Computed values

We ran r2SCAN+rVV10 on the band of the bend of OH bonded to two Hf (the lower in wavenumber of 2 such; 3 modes per cell) at the reacting site before the step O-H* + O-MoO2Cl* → (O)2MoO2* + HCl (earlier: MoO2Cl2 binds at O-H and loses Cl as HCl) on hydroxylated (001) surface of monoclinic HfO2 with 7.6 bridging OH groups per nm² (1.1 nm² cell) (remark: such values missed their lab check in r2SCAN+rVV10) and found that its harmonic wavenumber of the band's lowest mode is 760 cm-1 and its harmonic wavenumber of the band's highest mode is 781 cm-1. When the band of the Hf-N stretch of N bonded to two C and Hf (mixed with the skeletal bend at N bonded to two C and Hf; N-C stretch of CH2 bonded to C and N; the lower in wavenumber of 2 such; 2 modes per cell) at the reacting site before the step O-H* + O-Hf(NEtMe)3* → (O)2Hf(NEtMe)2* + HNEtMe (earlier: Hf(NEtMe)4 binds at O-H and loses NEtMe as HNEtMe) on amorphous SiO2 surface carrying 4.1 × 10¹⁴ OH/cm² (1.5 nm² cell) is calculated with r2SCAN+rVV10 (remark: such values missed their lab check in r2SCAN+rVV10; one small patch, and a learned potential made the glass), the harmonic wavenumber of the band's lowest mode is 513 cm-1 and the harmonic wavenumber of the band's highest mode is 524 cm-1. We ran r2SCAN+rVV10 on the band of the bend of NH bonded to two Si (3 modes per cell) at the reacting site before the step N-H* + HfCl4 → N-HfCl3* + HCl on β-Si3N4(0001) (NH2: 6.0 nm⁻², NH: 6.0 nm⁻²) (1.5 nm² cell) (remark: such values missed their lab check in r2SCAN+rVV10) and found that its harmonic wavenumber of the band's lowest mode is 1208 cm-1, its harmonic wavenumber of the band's highest mode is 1229 cm-1, its harmonic wavenumber (as seen by a field normal to the surface) is 1226 cm-1 and its harmonic wavenumber (as seen by a field parallel to the surface) is 1214 cm-1. We ran r2SCAN+rVV10 on the band of the umbrella of CH3 bonded to C (mixed with the wag of CH2 bonded to C and N; 3 modes per cell) at the reacting site after the step N-H* + Hf(NEtMe)4 → N-Hf(NEtMe)3* + HNEtMe on Si(100)-(2×1) with coadsorbed NH2 and H (one pair per dimer, all NH2 along one edge of the dimer row) (1.2 nm² cell) (remark: the product may have lower forms) and found that its harmonic wavenumber of the band's lowest mode is 1368 cm-1 and its harmonic wavenumber of the band's highest mode is 1377 cm-1. When the band of the symmetric C-H stretch of CH3 bonded to three Ru (2 modes per cell) at the reacting site before the step AlMe2* → AlMe* + Me* (earlier: AlMe3 monomer dissociates at its bond to Me) on adsorbate-free Ru(0001) (1.0 nm² cell) is calculated with r2SCAN+rVV10 (remark: such values missed their lab check in r2SCAN+rVV10; one Me had left the Al atom beforehand, which the equation doesn't show; other bonds also changed, which the equation doesn't show), the harmonic wavenumber of the band's lowest mode is 2754 cm-1 and the harmonic wavenumber of the band's highest mode is 2773 cm-1. When the band of the Ge-H stretch of GeH bonded to three Ge (2 modes per cell) beside the reacting site before the step H2S(g) → SH* + H* (at two bonded surface atoms (bare Ge and bare Ge)) on otherwise H-passivated (110) surface of Ge (1.4 nm² cell) is calculated with r2SCAN+rVV10, the harmonic wavenumber of the band's lowest mode is 2020 cm-1 and the harmonic wavenumber of the band's highest mode is 2042 cm-1. When the band of the symmetric C-H stretch of CH3 bonded to Si (3 modes per cell) at the reacting site after the step SiMe3(NMe2) → SiMe3* + NMe2* on GaAs(110) (bare) (1.4 nm² cell) is calculated with r2SCAN+rVV10 (remark: the product may have lower forms), the harmonic wavenumber of the band's lowest mode is 2985 cm-1 and the harmonic wavenumber of the band's highest mode is 3010 cm-1. We ran r2SCAN+rVV10 on the band of the antisymmetric N-C stretch of CH3 bonded to N (3 modes per cell) at the reacting site after the step O-H* + Hf(NMe2)4 → O-Hf(NMe2)3* + HNMe2 on (10-10) surface of AlN with one OH group bonded to each outermost aluminum and one hydrogen atom to each outermost nitrogen (0.9 nm² cell) (remark: noisy force constants; the product may have lower forms) and found that its harmonic wavenumber of the band's lowest mode is 1161 cm-1 and its harmonic wavenumber of the band's highest mode is 1176 cm-1. When the band of the O-H stretch of hydrogen-bonded OH bonded to two Al (the higher in wavenumber of 2 such; 2 modes per cell) at the reacting site after the step O-H* + MoOCl4 → O-MoOCl3* + HCl on hydroxyl-terminated α-Al2O3(0001) (15.3 μ-OH/nm²) (1.4 nm² cell) is calculated with r2SCAN+rVV10 (remark: such values missed their lab check in r2SCAN+rVV10; the product may have lower forms), the harmonic wavenumber of the band's lowest mode is 3718 cm-1, the harmonic wavenumber of the band's highest mode is 3725 cm-1, the harmonic wavenumber (as seen by a field normal to the surface) is 3719 cm-1 and the harmonic wavenumber (as seen by a field parallel to the surface) is 3724 cm-1.